r2SCAN+rVV10 run on fivefold-coordinated site on GaF₃(011̄2), top Ga atom (originally bonded to 5 F) carrying 3 dmae (the surface has 3 F fewer; dmae = 2-dimethylaminoethoxide), surface area of 2.01 nm² per cell (remark: a state may be metastable) finished: Bader charge of the Ga atom = 2.04 e, total Bader charge of the ligands = -1.33 e, outward displacement of the Ga atom = 2.35 Å, length of the Ga atom's shortest bond to the surface = 1.94 Å, number of the Ga atom's remaining bonds to the surface = 1
r2SCAN+rVV10 run on clean (010)-oriented β-Ga₂O₃ slab, top Ga atom (originally bonded to 3 O) carrying 3 OiPr (the surface has 3 H on its O atoms), surface area of 1.37 nm² per cell (remark: the surface is metastable, as it has a lower form) finished: Bader charge of the Ga atom = 1.98 e, total Bader charge of the ligands = -1.95 e, outward displacement of the Ga atom = 1.66 Å, length of the Ga atom's shortest bond to the surface = 1.87 Å, number of the Ga atom's remaining bonds to the surface = 2